gas-phase ligand exchange Ni(tmeda)Cl2 + SiH3N(CH3)2 → Ni(N(CH3)2)(tmeda)Cl + SiH3Cl, tmeda: tetramethylethylenediamine / ωB97X-D3(BJ) / first reactant's reacting Ni–Cl bond length 2.21 Å / Mayer bond order of the reacting Ni-Cl bond in the first reactant 0.83 / Hirshfeld partial charge on the Ni atom of the first reactant 0.28 e / R_Si–N (reacting bond in reactant 2) 1.72 Å / MBO of the reacting Si–N bond in reactant 2 1.11 / Hirshfeld atomic charge q(Si) in the second reactant 0.34 e
gas-phase ligand exchange NiH(tmeda)Cl + BH3 → NiH2(tmeda) + BH2Cl, tmeda: tetramethylethylenediamine / ωB97X-D3(BJ) (remark: a ground state's spin is unsure) / first reactant's reacting Ni–Cl bond length 2.23 Å / Mayer bond order of the reacting Ni-Cl bond in the first reactant 0.76 / Hirshfeld partial charge on the Ni atom of the first reactant 0.18 e
the gas-phase protolysis Ni(tmeda)Cl2 + CH3CH(CH3)OH → Ni(CH3CH(CH3)O)(tmeda)Cl + HCl, tmeda: tetramethylethylenediamine / ωB97X-D3(BJ) / first reactant's reacting Ni–Cl bond length 2.21 Å / Mayer bond order of the reacting Ni-Cl bond in the first reactant 0.83 / Hirshfeld partial charge on the Ni atom of the first reactant 0.28 e / R_H–O (reacting bond in reactant 2) 0.96 Å / MBO of the reacting H–O bond in reactant 2 0.98
saddle point for the gas-phase NiCl<sub>2</sub> + SiH(CH<sub>3</sub>)<sub>3</sub> → NiHCl + SiCl(CH<sub>3</sub>)<sub>3</sub> ligand-exchange reaction, via the spin-triplet route / ωB97X-D3(BJ) / breaking Ni–Cl bond length 2.21 Å / Ni-Cl Mayer bond order (breaking bond) 0.68 / breaking Si–H bond length 1.77 Å / Si-H Mayer bond order (breaking bond) 0.40 / interatomic distance R(Ni-H) of the incipient bond 1.57 Å / Mayer bond order (MBO) of the Ni–H bond being formed 0.55
the product complex of the gas-phase ligand exchange Ni(acac)2 + SiCl4 → Ni(acac)Cl + SiCl3OC(CH3)(CHC(CH3)(O)), triplet; acac: acetylacetonate / ωB97X-D3(BJ) / length of the extra nickel-chlorine bond connecting the two reaction partners 2.38 Å / bond order (Mayer) of the additional Ni···Cl bonding interaction between the reactants 0.45 / Hirshfeld charge of the first reactant fragment 0.30 e / α minus β electron population on the first reactant's atoms 1.87